| Compound | System | Method | Remark | Result |
|---|---|---|---|---|
| freestanding (011)-oriented Hf0.5Zr0.5O2 thin film 12 cation layers thick, cut from the ferroelectric orthorhombic Pca2_1 phase | clean slab, c as the polar axis, Hf layers alternating with Zr layers | r²SCAN+rVV10 | the same calculation in HSE06 missed its lab check; it may have no barrier to the lower form; only metastable; the k-mesh can miss a band edge | ionisation energy from the bulk band edge (polarisation's positive face) 5.00 eV; IE from the bulk valence band edge (P⁻ face) 7.99 eV |
| a free-standing (001) film of 3 cation layers cut from polar orthorhombic (Pca21) ZrO2 | polar axis c, bare | one-shot HSE06 on r²SCAN+rVV10 orbitals and geometries | not checked against measurements; it may have no barrier to the lower form; only metastable; the k-mesh can miss a band edge | ionisation potential at the positive polar surface 5.77 eV; ionization potential (IP) of the negative polar face 8.02 eV; P+ surface electron affinity 2.00 eV; electron affinity χ of the negatively poled surface 4.25 eV; theoretical VBM–CBM gap (counting any surface states) 3.77 eV |
| t-HfO2 (112) slab in vacuum (P42/nmc, 8 cation layers) | 3 adsorbed HCl per face per 36 Å² surface unit cell, indices based on a 3.6 × 3.6 × 5.2 Å unit cell | one-shot HSE06 on r²SCAN+rVV10 orbitals and geometries | not checked against measurements; it may have no barrier to the lower form; sensitive to the arrangement of H; only metastable; the k-mesh can miss a band edge | ionization potential (IP) at the face with the higher vacuum level 8.75 eV; IP (surface with the lower vacuum level) 8.59 eV; electron affinity (E_vac − EC), higher-E_vac face 3.53 eV; EA (lower-vacuum-level face) 3.37 eV |